Computed values

GGA-PBE predicts that SnIn3Ag3Sb in Pm (+1.2% equibiaxial strain in (010)) has an energy relative to the unstrained cell of 0.617 meV/atom and a mean in-plane stress, positive in tension of 0.424 GPa.

SevenNet-0 (machine-learned potential) predicts that HgCd3S3Se in P3m1 (shear strain of +3.6% between the [1-100] and [11-20] directions) has an energy relative to the unstrained cell of 1.399 meV/atom and a shear stress of 0.456 GPa.

PET-OMat-S (machine-learned potential) gives HfTiV2O8 in Imm2 (-0.8% biaxial strain in the (001) plane) an energy relative to the unstrained cell of 1.468 meV/atom and a mean in-plane stress, positive in tension of -2.774 GPa.

GGA-PBE gives tetragonal AuCsCl3 perovskite in I4/mmm (+2.4% strain along [001], no Poisson relaxation) an energy relative to the unstrained cell of 1.226 meV/atom and a uniaxial stress, positive in tension of 0.479 GPa.

MACE-MPA-0 (machine-learned potential) gives In2GaAlN4 in Pm (+2% biaxial strain in the (010) plane) an energy relative to the unstrained cell of 9.169 meV/atom and a mean in-plane stress, positive in tension of 5.450 GPa.

r²SCAN gives SnSi5Ge6 in P3m1 (+3% biaxial strain in the (0001) plane) an energy relative to the unstrained cell of 22.84 meV/atom and a mean in-plane stress, positive in tension of 5.114 GPa.

PET-OMAD-S (machine-learned potential) predicts that La7Ni3 in P63mc (+4.5% shear strain between [11-20] and [0001]) has an energy relative to the unstrained cell of 0.688 meV/atom and a shear stress of 0.262 GPa.

GFN1-xTB (tight binding) predicts that Ni2CoRuSi8 in Cmmm (+1.5% equibiaxial strain in (001)) has an energy relative to the unstrained cell of 2.539 meV/atom and a mean in-plane stress, positive in tension of 1.712 GPa.

PET-OMat-S (machine-learned potential) predicts that Ni6Pt5Mn in P4/mmm (+2% equibiaxial strain in (001)) has an energy relative to the unstrained cell of 6.669 meV/atom and a mean in-plane stress, positive in tension of 3.771 GPa.

GGA-PBE gives GeSi6C7 in I-4m2 (under biaxial strain of -3% in the (100) plane, other dimensions fixed) an energy relative to the unstrained cell of 35.78 meV/atom and a mean in-plane stress, positive in tension of -18.62 GPa.

MACE-MPA-0+D3(BJ) (machine-learned potential) predicts that GeSiO4 in Cmmm (+2.25% shear strain between [001] and [100]) has an energy relative to the unstrained cell of 3.046 meV/atom and a shear stress of 4.968 GPa.

GGA-PBE gives GeSi2O6 in C2 (under uniaxial strain of -0.8% in the [001] direction) an energy relative to the unstrained cell of 0.316 meV/atom and a uniaxial stress, positive in tension of -0.685 GPa.

rigid-ion Morse (force field) gives TiSnBa2O6 in Fm-3m (under uniaxial strain of +2% in the [001] direction) an energy relative to the unstrained cell of 2.523 meV/atom and a uniaxial stress, positive in tension of 2.950 GPa.

GFN1-xTB (tight binding) predicts that AlGa7As8 in Cm (under biaxial strain of +2% in the (100) plane, other dimensions fixed) has an energy relative to the unstrained cell of 7.696 meV/atom and a mean in-plane stress, positive in tension of 2.488 GPa.

SevenNet-l3i5 (machine-learned potential) gives AlNi in R-3m (+4.5% equibiaxial strain in (0001)) an energy relative to the unstrained cell of 32.54 meV/atom and a mean in-plane stress, positive in tension of 7.885 GPa.

rigid-ion Morse (force field) gives Ti2SrBaO6 in Fm-3m (+1.5% equibiaxial strain in (001)) an energy relative to the unstrained cell of 3.837 meV/atom and a mean in-plane stress, positive in tension of 3.216 GPa.